Computed values

[a learned potential, on slabs that it relaxed and DFT didn't] Ti3TaC4 (Pm-3m): mean surface energy of the equilibrium shape, from slabs that a learned potential relaxed and DFT didn't = 2.13 J/m², share of the equilibrium shape on its main form of face, from slabs that a learned potential relaxed and DFT didn't = 100 %, flatness of the equilibrium shape, from slabs that a learned potential relaxed and DFT didn't = 1, elongation of the equilibrium shape, from slabs that a learned potential relaxed and DFT didn't = 1, sphericity of the equilibrium shape, from slabs that a learned potential relaxed and DFT didn't = 0.81
[a learned potential, on slabs that it relaxed and DFT didn't] strontium nickel niobate (Sr3NiNb2O9) (P-3c1): mean surface energy of the equilibrium shape, from slabs that a learned potential relaxed and DFT didn't = 1.39 J/m², share of the equilibrium shape on its main form of face, from slabs that a learned potential relaxed and DFT didn't = 32 %, flatness of the equilibrium shape, from slabs that a learned potential relaxed and DFT didn't = 1.1, elongation of the equilibrium shape, from slabs that a learned potential relaxed and DFT didn't = 1, sphericity of the equilibrium shape, from slabs that a learned potential relaxed and DFT didn't = 0.97
[a learned potential, on slabs that it relaxed and DFT didn't] BiZrTe2 (P21/m): mean surface energy of the equilibrium shape, from slabs that a learned potential relaxed and DFT didn't = 0.34 J/m², share of the equilibrium shape on its main form of face, from slabs that a learned potential relaxed and DFT didn't = 43 %, flatness of the equilibrium shape, from slabs that a learned potential relaxed and DFT didn't = 1.76, elongation of the equilibrium shape, from slabs that a learned potential relaxed and DFT didn't = 1.28, sphericity of the equilibrium shape, from slabs that a learned potential relaxed and DFT didn't = 0.83
[a learned potential, on slabs that it relaxed and DFT didn't] WPt4 (I4/m): mean surface energy of the equilibrium shape, from slabs that a learned potential relaxed and DFT didn't = 2.74 J/m², share of the equilibrium shape on its main form of face, from slabs that a learned potential relaxed and DFT didn't = 64 %, flatness of the equilibrium shape, from slabs that a learned potential relaxed and DFT didn't = 1, elongation of the equilibrium shape, from slabs that a learned potential relaxed and DFT didn't = 1.02, sphericity of the equilibrium shape, from slabs that a learned potential relaxed and DFT didn't = 0.93
[a learned potential, on slabs that it relaxed and DFT didn't] zinc metasilicate (ZnSiO3) (P4/mbm): mean surface energy of the equilibrium shape, from slabs that a learned potential relaxed and DFT didn't = 0.53 J/m², share of the equilibrium shape on its main form of face, from slabs that a learned potential relaxed and DFT didn't = 61 %, flatness of the equilibrium shape, from slabs that a learned potential relaxed and DFT didn't = 1, elongation of the equilibrium shape, from slabs that a learned potential relaxed and DFT didn't = 3.55, sphericity of the equilibrium shape, from slabs that a learned potential relaxed and DFT didn't = 0.78
[a learned potential, on slabs that it relaxed and DFT didn't] Rb3SrIO6 (R-3c): mean surface energy of the equilibrium shape, from slabs that a learned potential relaxed and DFT didn't = 0.50 J/m², share of the equilibrium shape on its main form of face, from slabs that a learned potential relaxed and DFT didn't = 76 %, flatness of the equilibrium shape, from slabs that a learned potential relaxed and DFT didn't = 1, elongation of the equilibrium shape, from slabs that a learned potential relaxed and DFT didn't = 2.87, sphericity of the equilibrium shape, from slabs that a learned potential relaxed and DFT didn't = 0.82
[a learned potential, on slabs that it relaxed and DFT didn't] CdAl (P63/mmc), face: (0 0 1): mean surface energy of the equilibrium shape, from slabs that a learned potential relaxed and DFT didn't = 0.68 J/m², share of the equilibrium shape on its main form of face, from slabs that a learned potential relaxed and DFT didn't = 40 %, flatness of the equilibrium shape, from slabs that a learned potential relaxed and DFT didn't = 1.65, elongation of the equilibrium shape, from slabs that a learned potential relaxed and DFT didn't = 1, sphericity of the equilibrium shape, from slabs that a learned potential relaxed and DFT didn't = 0.88, share of the equilibrium shape on {001}, from slabs that a learned potential relaxed and DFT didn't = 40 %
[a learned potential, on slabs that it relaxed and DFT didn't] In3GaSnSe3S (Pa-3): mean surface energy of the equilibrium shape, from slabs that a learned potential relaxed and DFT didn't = 0.70 J/m², share of the equilibrium shape on its main form of face, from slabs that a learned potential relaxed and DFT didn't = 44 %, flatness of the equilibrium shape, from slabs that a learned potential relaxed and DFT didn't = 1, elongation of the equilibrium shape, from slabs that a learned potential relaxed and DFT didn't = 1, sphericity of the equilibrium shape, from slabs that a learned potential relaxed and DFT didn't = 0.96
[a learned potential, on slabs that it relaxed and DFT didn't] ilmenite nickel titanium trioxide: mean surface energy of the equilibrium shape, from slabs that a learned potential relaxed and DFT didn't = 1.41 J/m², share of the equilibrium shape on its main form of face, from slabs that a learned potential relaxed and DFT didn't = 34 %, flatness of the equilibrium shape, from slabs that a learned potential relaxed and DFT didn't = 1.36, elongation of the equilibrium shape, from slabs that a learned potential relaxed and DFT didn't = 1, sphericity of the equilibrium shape, from slabs that a learned potential relaxed and DFT didn't = 0.94
[a learned potential, on slabs that it relaxed and DFT didn't] V4Si9 (C222): mean surface energy of the equilibrium shape, from slabs that a learned potential relaxed and DFT didn't = 1.97 J/m², share of the equilibrium shape on its main form of face, from slabs that a learned potential relaxed and DFT didn't = 30 %, flatness of the equilibrium shape, from slabs that a learned potential relaxed and DFT didn't = 1.3, elongation of the equilibrium shape, from slabs that a learned potential relaxed and DFT didn't = 1.02, sphericity of the equilibrium shape, from slabs that a learned potential relaxed and DFT didn't = 0.93
[a learned potential, on slabs that it relaxed and DFT didn't] ordered Cs0.25Li0.75Pt2Al4 (R-3m): mean surface energy of the equilibrium shape, from slabs that a learned potential relaxed and DFT didn't = 0.83 J/m², share of the equilibrium shape on its main form of face, from slabs that a learned potential relaxed and DFT didn't = 61 %, flatness of the equilibrium shape, from slabs that a learned potential relaxed and DFT didn't = 3, elongation of the equilibrium shape, from slabs that a learned potential relaxed and DFT didn't = 1, sphericity of the equilibrium shape, from slabs that a learned potential relaxed and DFT didn't = 0.74
[a learned potential, on slabs that it relaxed and DFT didn't] silver nickel oxide (AgNiO2) (Cm): mean surface energy of the equilibrium shape, from slabs that a learned potential relaxed and DFT didn't = 0.86 J/m², share of the equilibrium shape on its main form of face, from slabs that a learned potential relaxed and DFT didn't = 32 %, flatness of the equilibrium shape, from slabs that a learned potential relaxed and DFT didn't = 1.43, elongation of the equilibrium shape, from slabs that a learned potential relaxed and DFT didn't = 1, sphericity of the equilibrium shape, from slabs that a learned potential relaxed and DFT didn't = 0.86
[a learned potential, on slabs that it relaxed and DFT didn't] InAlSe3 (P61): mean surface energy of the equilibrium shape, from slabs that a learned potential relaxed and DFT didn't = 0.57 J/m², share of the equilibrium shape on its main form of face, from slabs that a learned potential relaxed and DFT didn't = 32 %, flatness of the equilibrium shape, from slabs that a learned potential relaxed and DFT didn't = 1, elongation of the equilibrium shape, from slabs that a learned potential relaxed and DFT didn't = 1.27, sphericity of the equilibrium shape, from slabs that a learned potential relaxed and DFT didn't = 0.96
[a learned potential, on slabs that it relaxed and DFT didn't] CdIn2SnP4 (I-42m): mean surface energy of the equilibrium shape, from slabs that a learned potential relaxed and DFT didn't = 0.90 J/m², share of the equilibrium shape on its main form of face, from slabs that a learned potential relaxed and DFT didn't = 39 %, flatness of the equilibrium shape, from slabs that a learned potential relaxed and DFT didn't = 1.02, elongation of the equilibrium shape, from slabs that a learned potential relaxed and DFT didn't = 1, sphericity of the equilibrium shape, from slabs that a learned potential relaxed and DFT didn't = 0.95
[a learned potential, on slabs that it relaxed and DFT didn't] rutile chromium(IV) oxide, face: (0 0 1): mean surface energy of the equilibrium shape, from slabs that a learned potential relaxed and DFT didn't = 1.18 J/m², share of the equilibrium shape on its main form of face, from slabs that a learned potential relaxed and DFT didn't = 43 %, flatness of the equilibrium shape, from slabs that a learned potential relaxed and DFT didn't = 1, elongation of the equilibrium shape, from slabs that a learned potential relaxed and DFT didn't = 1.17, sphericity of the equilibrium shape, from slabs that a learned potential relaxed and DFT didn't = 0.95, share of the equilibrium shape on {001}, from slabs that a learned potential relaxed and DFT didn't = 9 %
[a learned potential, on slabs that it relaxed and DFT didn't] Ca2YRe2Co2Si4 (I-4m2): mean surface energy of the equilibrium shape, from slabs that a learned potential relaxed and DFT didn't = 1.14 J/m², share of the equilibrium shape on its main form of face, from slabs that a learned potential relaxed and DFT didn't = 58 %, flatness of the equilibrium shape, from slabs that a learned potential relaxed and DFT didn't = 3, elongation of the equilibrium shape, from slabs that a learned potential relaxed and DFT didn't = 1, sphericity of the equilibrium shape, from slabs that a learned potential relaxed and DFT didn't = 0.77